First-principles data

Li$_{13}$Pd$_{3}$ (C2/m) was studied in r2SCAN meta-GGA, where its ΔE$_{f}$ equals -0.20 eV/atom.
Within r2SCAN+U, V3O4 (Fdd2) is found to have a current spin polarization along the optimal direction of 5 %, a max. AM spin splitting of 0.15 eV, a mean altermagnetic band splitting of 0.025 eV and an altermagnetic (AM) stabilisation energy ΔE = min(E$_{non}$-AM) − min(E$_{AM}$) of 29.5 meV per magnetic atom.
Within r2SCAN meta-GGA, AgGdCuI5 (Cc) is found to have a V/N of 37.0 A^3/atom.
Within DFT (PBE), Fe$_{2}$RuSi$_{2}$ (C2/m) is found to have a ΔE$_{f}$ of -0.41 eV/atom.
Within HSE06 hybrid DFT, InAlPoTe4 (I-4) is found to have a calculated E$_{g}$^dir of 2.05 eV.
Within r2SCAN meta-GGA, SrGeN$_{2}$ (C2/c) is found to have a magnetic moment of 0.00 μ_B/atom.
Within r2SCAN meta-GGA, Ba$_{3}$ThSe$_{7}$ (Imm2) is found to have a bulk elastic modulus of 41 GPa.
Within HSE06 hybrid DFT, KNa$_{2}$NbO$_{4}$ (I-42m) is found to have a calculated energy band gap of 5.85 eV.
Within r2SCAN meta-GGA, K$_{3}$AgAu$_{2}$Sb$_{2}$ (C2/m) is found to have a mass density of 5.83 g/cm^3, an energy relative to competing phases of -5 meV/atom and an E$_{coh}$ per atom of 2.69 eV/atom.
Within HSE06 hybrid DFT, NaAu2P3 (C2/c) is found to have a calculated E$_{g}$^dir of 1.28 eV.
Within PBE0, RbAgF$_{4}$ (I4/mcm) is found to have a calculated E$_{g}$^dir of 5.06 eV, a mass density of 3.86 g/cm^3 and an energy relative to competing phases of -84 meV/atom.
FeRuAl$_{2}$ (Fm-3m) (no spin) was studied in r2SCAN meta-GGA, where its V/N equals 12.5 A^3/atom.
Within r2SCAN meta-GGA, PdTlPb$_{2}$ (P4/mmm) is found to have a V/N of 25.8 A^3/atom.
KMoO3 (Pm-3m) was studied in DFT (PBE), where its shear modulus equals 118 GPa and its tensile modulus equals 293 GPa.
Within r2SCAN meta-GGA, BaCdSi2O6 (C2/c) is found to have a r2SCAN electronic dielectric constant of 3.13.
Within r2SCAN meta-GGA, K$_{3}$MnS$_{4}$ (I-43m) is found to have a calculated E$_{g}$^dir of 1.34 eV.